{"formula": "Ru", "sg": "P63/mmc", "case": "cleavage through a sheet of Pt on Ru sites in the (0001) plane, 3.95 Pt per nm² or 1 per 4 primitive cells of the plane, neutral cell, cut between atomic planes 2.13 Å apart", "xc": "RPBE on rescaled r2SCAN geometries", "remark": "not checked against measurements", "change in unrelaxed cleavage energy per Pt atom with respect to the pristine crystal [eV]": -0.84, "maximum traction under rigid separation (estimated at the r2SCAN peak-traction opening) [GPa]": 32.7, "relative change in peak traction compared with the pure crystal, estimated at the r2SCAN peak opening [%]": -6.3}